| formula | symmetry | system | method | result |
|---|---|---|---|---|
| MnIn3Al8Sb12 | P1, No. 1 | (231) surface | r2SCAN+rVV10 | surface energy 0.7 J/m² |
| CuNiPdO4 | Imma, No. 74 | - | r2SCAN+U | volume 11 Å³ per atom |